Simulation summary

HSE predicts that SnCrO₄ [I-4m2, tetragonal] has a maximum local spin moment of 1.956 Bohr magnetons.
GGA-PBEsol gives inverse trirutile Cr₂TeO₆ a maximum local spin moment of 1.926 Bohr magnetons. Experiment gives it an ordered moment of 2.5 μB (tetragonal, for Cr, neutron diffraction).
DFT-LDA predicts that a freestanding sheet of Mn₂PbBr₆ [C2/m, monoclinic] (1-layer) has a maximum local spin moment of 4.736 Bohr magnetons.
r²SCAN predicts that a substitutional Mo impurity at the Ta site (MoTa) in TaY₃O₇ [Cmcm, orthorhombic] (substituted fraction x = 1/4) (remark: doubtful) has a maximum local spin moment of 0.601 Bohr magnetons.
r²SCAN gives a (010) slab of Y₃CeS₆ [P2₁/m, monoclinic] (3.9 Å thick film) a maximum local spin moment of 1.001 Bohr magnetons.
r2SCAN+rVV10 predicts that the (010) surface of La2NiRuO6 [P21/c] (11.3 Å film) has a maximum local spin moment of 1.638 Bohr magnetons.
SOGGA11 gives DyLiCs₂Br₆ [P4/mmm, tetragonal] a maximum local spin moment of 4.727 Bohr magnetons.
Hartree-Fock gives CuSr₂P₂O₈ [C2/m, monoclinic] (remark: not the ground state) a maximum local spin moment of 0.942 Bohr magnetons.
vdW-DF-cx gives CuFeSe2 [P-42m] a maximum local spin moment of 3.189 Bohr magnetons.
r²SCAN predicts that the (101) surface of FeIn2Se4 [I-42m] (10.3 Å film) has a maximum local spin moment of 3.382 Bohr magnetons.
MGGAC gives the (001) surface of AgCuF3 [Pnma] (11.0 Å film) a maximum local spin moment of 0.820 Bohr magnetons.
r2SCAN+rVV10 predicts that VZrAt₆ [P-31m, trigonal] has a maximum local spin moment of 2.555 Bohr magnetons.
HSE gives MnRbSe₂ [I-4m2, tetragonal] a maximum local spin moment of 4.184 Bohr magnetons.
GGA-PBEsol predicts that TlGdSe₂ [R-3m, rhombohedral] has a maximum local spin moment of 6.932 Bohr magnetons.
GGA-PBEsol predicts that a (010) slab of BiFePb₂O₆ [C2/m, monoclinic] (11.3 Å thick film) (remark: not the ground state) has a maximum local spin moment of 2.084 Bohr magnetons.
SCAN+rVV10 predicts that Sn₂MnO₂Cl₂ [C2/m, monoclinic] (remark: not the ground state) has a maximum local spin moment of 4.491 Bohr magnetons.
HISS predicts that a (100) slab of MoCs₂OBr₅ [I4mm, tetragonal] (3.7 Å thick film) has a maximum local spin moment of 0.506 Bohr magnetons.
r²SCAN gives a neutral As vacancy in KAs4O6Br [P6/mmm] (36-atom cell) a maximum local spin moment of 0.289 Bohr magnetons.
r²SCAN predicts that a (11-20) slab of OsBaF₆ [R-3m, rhombohedral] (11.3 Å thick film) has a maximum local spin moment of 1.190 Bohr magnetons.
DFT-LDA predicts that a thin (10-10)-oriented layer of AlMn₂O₆ (slab thickness of about 8 Å, indexed in the ordered cell, Mn atoms nearest the surface replaced with Cr) has a maximum local spin moment of 2.269 Bohr magnetons.
HISS predicts that a (100) slab of MnRbCs₂O₄ [Imm2, orthorhombic] (6.3 Å thick film) has a maximum local spin moment of 1.695 Bohr magnetons.
LDA+U gives Ba4NiSbO8 [Cmmm] a maximum local spin moment of 1.035 Bohr magnetons.
r2SCAN+rVV10 predicts that OsYRa₂O₆ [I4/mmm, tetragonal] (remark: not the ground state) has a maximum local spin moment of 1.602 Bohr magnetons.
HSE predicts that SnNi₄SiO₈ [F-43m, cubic] has a maximum local spin moment of 1.709 Bohr magnetons.
LDA+U gives MnSc₂TeO₈ [Cmmm, orthorhombic] a maximum local spin moment of 3.016 Bohr magnetons.
GGA-PBEsol predicts that a substitutional O impurity at the F site (OF) (next to 1 Co and 2 Mg) in CoMgF₄ [Cmmm, orthorhombic] (biaxial ε∥ = +1% on (001) ≡ {001}_tet, 6.25% O) (remark: doubtful: the result may have an error that comes from the set-up or the analysis) has a maximum local spin moment of 2.598 Bohr magnetons.
GGA-PBEsol gives P substituting for S (3-fold site) in a sheet of Pd3V2S8 (3.12% P) a maximum local spin moment of 0.252 Bohr magnetons.
HSE predicts that Mn₃VTe₈ [R-3m, rhombohedral] has a maximum local spin moment of 3.913 Bohr magnetons.
HISS gives a (110) slab of BiMnO₄ [I4₁/amd, tetragonal] (7.7 Å thick film) a maximum local spin moment of 2.465 Bohr magnetons.
HSE gives the (001) surface of Mn2CuAs2O8 [P-1] (6.2 Å film) a maximum local spin moment of 4.273 Bohr magnetons.
r²SCAN predicts that a substitutional Al impurity at the In site (AlIn) in AuCu3-type In₃U (substituted fraction x = 1/24) (remark: doubtful: the result may have an error that comes from the set-up or the analysis) has a maximum local spin moment of 2.504 Bohr magnetons.
r²SCAN gives a substitutional Pb impurity at the Sb site (PbSb) (7-fold site) in Ba₅Sb₄ [P2₁/c, monoclinic] (substituted fraction x = 1/16) (remark: doubtful: differences from other cells or methods may come from unequal k-meshes, smearings or other settings) a maximum local spin moment of 0.417 Bohr magnetons.